First-principles data

1. matlockite-type CaIF: vdW-DF-cx formation energy from the elements -2.87 eV atom⁻¹